DFT results

La3AgZn3 [Imm2] by r²SCAN -> colour CIELAB (L*) 85, colour CIELAB (a*) -1, colour CIELAB (b*) 5, colour CIELAB (C*) 5
Al1 Ir1 Ni1 Y2 [Imm2, orthorhombic] by r²SCAN -> colour CIELAB (L*) 76, colour CIELAB (a*) 2, colour CIELAB (b*) 1, colour CIELAB (C*) 2
Cr1 Mo1 Pt6 [P4/mmm, tetragonal] by r²SCAN -> colour CIELAB (L*) 83, colour CIELAB (a*) -2, colour CIELAB (b*) -2, colour CIELAB (C*) 2
Ag5 Y1 Zn7 [Imm2, orthorhombic] by r²SCAN -> colour CIELAB (L*) 88, colour CIELAB (a*) 2, colour CIELAB (b*) 13, colour CIELAB (C*) 13
NiCu4Au [C2/m] by r²SCAN -> colour CIELAB (L*) 84, colour CIELAB (a*) 0.00, colour CIELAB (b*) 6, colour CIELAB (C*) 6
ordered Sr0.25Ca0.75Pd2 [R3m, rhombohedral] by r²SCAN -> colour CIELAB (L*) 81, colour CIELAB (a*) 0.00, colour CIELAB (b*) 10, colour CIELAB (C*) 10
Al3 Ni1 Sn2 Y3 [P-62m, hexagonal] by r²SCAN -> colour CIELAB (L*) 75, colour CIELAB (a*) 1, colour CIELAB (b*) -1, colour CIELAB (C*) 2
Sc4CBi2 [I4/mmm] by r²SCAN -> colour CIELAB (L*) 66, colour CIELAB (a*) 0.00, colour CIELAB (b*) -5, colour CIELAB (C*) 5
As4 Mg1 Pd6 [P-6m2, hexagonal] by r²SCAN -> colour CIELAB (L*) 77, colour CIELAB (a*) 1, colour CIELAB (b*) 8, colour CIELAB (C*) 8
Ag2 Nb1 Zn3 [P4/mmm, tetragonal] by r²SCAN -> colour CIELAB (L*) 78, colour CIELAB (a*) 2, colour CIELAB (b*) 6, colour CIELAB (C*) 6
Au1 Ge1 Sc1 [P-6m2, hexagonal] by r²SCAN -> colour CIELAB (L*) 77, colour CIELAB (a*) 0.00, colour CIELAB (b*) 0.00, colour CIELAB (C*) 0.00
Au1 Cu1 Mg3 Pt1 Y3 [P-6, hexagonal] by r²SCAN -> colour CIELAB (L*) 83, colour CIELAB (a*) -2, colour CIELAB (b*) 5, colour CIELAB (C*) 6
Ge1 Rh3 Zr4 [Pm, monoclinic] by r²SCAN -> colour CIELAB (L*) 79, colour CIELAB (a*) 1, colour CIELAB (b*) 3, colour CIELAB (C*) 3
Au3 Ca4 Ga1 [Pmm2, orthorhombic] by r²SCAN -> colour CIELAB (L*) 78, colour CIELAB (a*) 5, colour CIELAB (b*) 14, colour CIELAB (C*) 15
ordered Zr0.5Ti0.5W2 [F-43m, cubic] by r²SCAN -> colour CIELAB (L*) 81, colour CIELAB (a*) -1, colour CIELAB (b*) 3, colour CIELAB (C*) 3
Ir2 La5 Ru1 [Cm, monoclinic] by r²SCAN -> colour CIELAB (L*) 77, colour CIELAB (a*) 1, colour CIELAB (b*) 3, colour CIELAB (C*) 3
Ir1 Sc2 [Pnma, orthorhombic] by r²SCAN -> colour CIELAB (L*) 73, colour CIELAB (a*) 3, colour CIELAB (b*) 0.00, colour CIELAB (C*) 3
Ga1 Ge2 Pd1 Sr1 [I-4m2, tetragonal] by r²SCAN -> colour CIELAB (L*) 78, colour CIELAB (a*) -1, colour CIELAB (b*) 2, colour CIELAB (C*) 2
As1 Bi2 La4 N2 [C2/m, monoclinic] by r2SCAN+rVV10 -> colour CIELAB (L*) 61, colour CIELAB (a*) -2, colour CIELAB (b*) -5, colour CIELAB (C*) 5
yttrium tetraboride [P4/mbm, tetragonal] by r²SCAN -> colour CIELAB (L*) 65, colour CIELAB (a*) 7, colour CIELAB (b*) 1, colour CIELAB (C*) 7
Ge1 Ni3 Sc2 [R-3m, rhombohedral] by r²SCAN -> colour CIELAB (L*) 77, colour CIELAB (a*) -1, colour CIELAB (b*) 7, colour CIELAB (C*) 7
Ba3 Bi2 In1 O9 [P-3m1, trigonal] by r²SCAN -> colour CIELAB (L*) 40, colour CIELAB (a*) -4, colour CIELAB (b*) -4, colour CIELAB (C*) 5
Pd6P [P21/c] by r²SCAN -> colour CIELAB (L*) 80, colour CIELAB (a*) 2, colour CIELAB (b*) 3, colour CIELAB (C*) 3
La3Pd7Si4 [C2/m] by r²SCAN -> colour CIELAB (L*) 76, colour CIELAB (a*) -2, colour CIELAB (b*) 1, colour CIELAB (C*) 2
TaPt12Al3 [P4/mmm] by r²SCAN -> colour CIELAB (L*) 82, colour CIELAB (a*) -1, colour CIELAB (b*) -1, colour CIELAB (C*) 2
Mg4 Y1 Zn1 [Pmma, orthorhombic] by r²SCAN -> colour CIELAB (L*) 87, colour CIELAB (a*) 1, colour CIELAB (b*) -1, colour CIELAB (C*) 2
Mn1 Rh1 Ru1 Sn1 [F-43m, cubic] by r²SCAN -> colour CIELAB (L*) 74, colour CIELAB (a*) 0.00, colour CIELAB (b*) -2, colour CIELAB (C*) 2
Ga9 La3 Ru2 [Immm, orthorhombic] by r²SCAN -> colour CIELAB (L*) 80, colour CIELAB (a*) -5, colour CIELAB (b*) 3, colour CIELAB (C*) 6
As3 La2 Y1 [P-3m1, trigonal] by r2SCAN+rVV10 -> colour CIELAB (L*) 64, colour CIELAB (a*) 3, colour CIELAB (b*) 0.00, colour CIELAB (C*) 3
Hf3 Rh2 Sn3 [P-62m, hexagonal] by r²SCAN -> colour CIELAB (L*) 77, colour CIELAB (a*) 3, colour CIELAB (b*) 0.00, colour CIELAB (C*) 3
Al1 Ba2 Mg6 Zn1 [R-3m, rhombohedral] by r²SCAN -> colour CIELAB (L*) 85, colour CIELAB (a*) 1, colour CIELAB (b*) 0.00, colour CIELAB (C*) 1
Bi2 Ni3 [P-3m1, trigonal] by r2SCAN+rVV10 -> colour CIELAB (L*) 78, colour CIELAB (a*) 1, colour CIELAB (b*) 5, colour CIELAB (C*) 5